DFT results

With r2SCAN, we obtain for In-doped a-Ti0.62Si0.38/Si contact sample 2 (dopant on Si site 3, layer 2, coordination: 1 Ti + 4 Si) a dopant-induced volume change of 9.38 Å^3, a residual ΔE after dopant removal of 5e-05 eV and an unrecovered volume change after removing the dopant (magnitude) of 0.30 Å^3.

With r2SCAN, we obtain for a Σ9(114) grain boundary in Mo with substitutional S at the loose site a segregation energy normalised per defect of -1.64 eV, a grain boundary energy (GBE) of 0.866 J/m2, an excess volume ΔV/A of 1.33 angstrom and an area-specific resistance (ASR) of 0.9582 fΩ m².

With PET-MAD (a learned potential), we obtain for B hopping along Si³⁺-O-Si⁴⁺ at a Si(110)/SiO2 interface, model E (across 2: Si-O-Si 121°) with charge +1 a formation energy E_f with respect to the atom in crystalline silicon and a host of the same charge of 3.15 eV and an E_final − E_initial for the jump of -0.0912 eV.

With PET-MAD (a learned potential), we obtain for the Si⁰–Si²⁺–O diffusion pathway for sulfur at the interface between (001) silicon and SiO2 (model A, entry 12: Si–Si = 2.33 Å, Si–O–Si = 138°) an E_final − E_initial for the jump of 0.839 eV and an Em of 1.54 eV.